{"compound": "ScAl3N4", "space_group": "Pm-3m", "method": "DFT (PBE)", "lowest optical phonon at the zone centre (negative if imaginary) [cm⁻¹]": 249.5, "mean electronic relative permittivity": 6.607, "long-wavelength refractive index (mean over directions)": 2.571, "birefringence (extraordinary less ordinary index)": 0.000}
{"compound": "Cr₂ZrTiN₄", "space_group": "Pmm2", "method": "DFT (PBE)", "remark": "doubtful: it includes the strain energy of another functional's geometry", "energy of formation [eV per atom]": -1.10}
{"compound": "WMo₃O₁₂", "space_group": "Pm", "system": "-1.5% biaxial strain in the (001) plane, other dimensions held", "method": "DFT (PBE)", "mean electron mass [electron masses]": 0.72}
{"compound": "TiHf₂TaO₈", "space_group": "P2", "method": "RPBE", "remark": "doubtful: the average over energy may be far from the value at the Fermi level itself, and can even change the other way", "density of states within about 0.4 eV of the Fermi level [states/eV per atom]": 0.294, "spin polarisation near the Fermi level [%]": 79.43}
{"compound": "MnSnO3", "space_group": "R3c", "system": "-4.5% biaxial strain in the (0001) plane", "method": "PET-OMat-S (machine-learned potential)", "energy relative to the unstrained cell [meV/atom]": 46.96, "mean in-plane stress, positive in tension [GPa]": -13.88}
{"compound": "LiCuBr₂", "space_group": "P4̄m2", "system": "-1.5% biaxial strain in the (001) plane", "method": "B3PW91", "computed smallest direct gap [eV]": 3.092}
{"compound": "BiMnO₃", "space_group": "R3m", "method": "DFT (PBE)", "energy of formation [eV per atom]": -1.42}
{"compound": "Hf2AlTiC4", "space_group": "Pmmm", "system": "+1% uniaxial strain along [100], other dimensions held", "method": "DFT-LDA", "density of states within about 0.2 eV of the Fermi level [states/eV per atom]": 0.329, "energy relative to the unstrained cell [meV/atom]": 1.330, "uniaxial stress, positive in tension [GPa]": 4.249}